- monoclinic HfO2, W_Hf–V_O complex, charge 0, spin 1, on the O site with 4 Hf at a mean 2.20 Å, about C1 symmetry, nucleus: W with 6 O at 2.06 to 2.19 Å, part of the defect and with the most spin: DD-PBE0 on HSE06 geometries (remark: transition-metal guests' couplings missed their lab check; much of the isotropic part may be the PAW potential's error; the PAW potential made test molecules' isotropic parts too large; the orbital term is left out, and may be large; the isotropic part lacks core polarization) isotropic hyperfine parameter a for ¹⁸³W -164 MHz